Simulation summary

Within MS0, InNbCu4 in F-43m is found to have a net magnetic moment μ of 0.3 Bohr magnetons per atom.

Within LDA (VWN), cubic Co1 In1 Pd1 Sc1 in F$\bar{4}$3m is found to have a net magnetic moment μ of 0.1 Bohr magnetons per atom.

MoI3 in C2/m was studied in r2SCAN+rVV10, where its net magnetic moment μ equals 0.0 Bohr magnetons per atom.

Sc2MnNiAu8 in I4/mmm was studied in DFT-HSE06, where its net magnetic moment μ equals 0.4 Bohr magnetons per atom.

rhombohedral Fe1 K1 Lu2 Se6 in R$\bar{3}$ was studied in DFT-r2SCAN, where its net magnetic moment μ equals 0.3 Bohr magnetons per atom.

Within DFT-PBEsol, trigonal Ni2 Pt3 Ru1 in P3m1 (lattice parameters set to RuCo$_{3}$Ni$_{2}$ values) is found to have a net magnetic moment μ of 0.2 Bohr magnetons per atom.

Within DFT-PBEsol, VMn3In2C2 in P3m1 is found to have a net magnetic moment μ of 0.7 Bohr magnetons per atom.

tetragonal Ga2 Ta1 Ti4 V1 in I4/mmm (ε$_{biax}$ = +2% in the (001) plane, all other strains zero) was studied in DFT-r2SCAN, where its net magnetic moment μ equals 0.3 Bohr magnetons per atom.

tetragonal Co1 Mn1 in P4/mmm was studied in DFT-PBEsol, where its net magnetic moment μ equals 0.4 Bohr magnetons per atom.

Within MS0, tetragonal Bi2 Co2 Ti1 V1 in P$\bar{4}$m2 (lattice parameters set to TiVCo$_{2}$Sb$_{2}$ values) is found to have a net magnetic moment μ of 0.2 Bohr magnetons per atom.

Within DFT-HSE06, cubic Co3 Cr1 in Pm$\bar{3}$m (lattice parameters set to CrPd$_{3}$ values) is found to have a net magnetic moment μ of 1.5 Bohr magnetons per atom.

Within DFT-PBEsol, orthorhombic Co3 Cu1 Ti4 in Pmmm is found to have a net magnetic moment μ of 0.1 Bohr magnetons per atom.